Calculations on CuKCsBrCl6 (I-4m2, no. 119) with r²SCAN yield an E_f of -1.18 eV/atom.